First-principles data

Formula, System, Theory, Result
polar Pca2₁ phase of ZrO2 with 6.25 cat.% In and compensating vacancies on 1.56% of O sites, "(111) film, +2% epitaxial strain, one Zr30In2O63 SQS supercell", r2SCAN+rVV10, effective coordination number of In 5.9; mean In bond length 2.185 Å; effective coordination number of Zr 6.5; mean Zr bond length 2.151 Å; effective coordination number of O 3.3; mean O bond length 2.153 Å
"tetragonal Hf0.5Zr0.5O2:In,Ta (P42/nmc, 3.12% In and 3.12% Ta relative to all cations)", "0 GPa, Hf15Zr15InTaO64 quasirandom supercell, single configuration", r2SCAN+rVV10, effective coordination number of In 6.0; mean In bond length 2.175 Å; effective coordination number of Hf 6.5; mean Hf bond length 2.135 Å; effective coordination number of Zr 6.6; mean Zr bond length 2.152 Å